Task: estimate the DFT-PBEsol result for MgSiSbAs [I212121, no. 24].
Answer: electron effective mass 0.14 mₑ

Task: estimate the PBEsol+SOC result for NiPtCo2 [P4/mmm, no. 123] (-2.4% biaxial strain parallel to (001), zero out-of-plane strain).
Answer: total magnetic moment per atom 1.09 μB per atom